DFT results

PBE gives chlorine at the tellurium position (Cl_Te) in a sheet of Sb2Se2Te (at an equibiaxial in-plane strain of +1.5%, 1 of every 7 replaced) (remark: doubtful) a total spin moment ms of the cell of 0.286 μ_B and a largest local spin magnetic moment μ_spin of 0.010 μ_B. r2SCAN predicts that indium at the germanium position (In_Ge) in Th2SiGeO8 [I-4m2, No. 119] (1/4 substitution) has a total spin moment ms of the cell of 1 μ_B and a largest local spin magnetic moment μ_spin of 0.049 μ_B. PBEsol gives Al substituting for Ge in HfGeO4 [I41/a] (1 in 4) a total spin moment ms of the cell of 1 μ_B and a largest local spin magnetic moment μ_spin of 0.100 μ_B. PBE gives a neutral Sn vacancy in rutile SnO2 [P42/mnm] (under +3% of biaxial strain in the (001) plane, 24-atom cell) a total spin moment ms of the cell of 3.997 μ_B and a largest local spin magnetic moment μ_spin of 0.362 μ_B. LDA gives silicon at the gallium position (Si_Ga) in In3GaSe3S [P3m1, No. 156] (1/4 substitution) (remark: doubtful) a total spin moment ms of the cell of 0.255 μ_B and a largest local spin magnetic moment μ_spin of 0.022 μ_B. PBE predicts that a neutral germanium vacancy (V_Ge) (site 1 of 2) in GeSi2N4 [Pm, No. 6] (28-atom simulation cell) (remark: doubtful: the moment doesn't fit the electron count, so bands are partly filled on this k-mesh) has a total spin moment ms of the cell of 2.195 μ_B and a largest local spin magnetic moment μ_spin of 0.542 μ_B. PBE gives a neutral copper vacancy (V_Cu) in 2H-copper indium oxide [P63/mmc, No. 194] (32-atom simulation cell) a total spin moment ms of the cell of 1 μ_B and a largest local spin magnetic moment μ_spin of 0.116 μ_B. PBEsol predicts that a neutral Rh vacancy in Rh2O3 [R-3c] (40-atom cell) (remark: doubtful: the moment doesn't fit the electron count, so bands are partly filled on this k-mesh) has a total spin moment ms of the cell of 1.15 μ_B and a largest local spin magnetic moment μ_spin of 0.101 μ_B. PBEsol gives a neutral Al vacancy (site 1 of 2) in In2GaAl3P6 [Cm] (36-atom cell) (remark: doubtful: the moment doesn't fit the electron count, so bands are partly filled on this k-mesh) a total spin moment ms of the cell of 1.111 μ_B and a largest local spin magnetic moment μ_spin of 0.482 μ_B. PBE+D3(BJ) predicts that indium at the tin position (In_Sn) (site 1 of 4) in Sn4Ge9Si3 [P3m1, No. 156] (doped with 25% indium) (remark: doubtful) has a total spin moment ms of the cell of 0.347 μ_B and a largest local spin magnetic moment μ_spin of 0.083 μ_B. PBEsol+D3(BJ) gives a neutral K vacancy in KAgGeF6 [F-43m] (36-atom cell) (remark: doubtful) a total spin moment ms of the cell of 0.001 μ_B and a largest local spin magnetic moment μ_spin of 0.000 μ_B. AM05+U predicts that manganese at the iron position (Mn_Fe) in FeAlO3 [R32, No. 155] (1/8 substitution) has a total spin moment ms of the cell of 0.999 μ_B and a largest local spin magnetic moment μ_spin of 4.236 μ_B.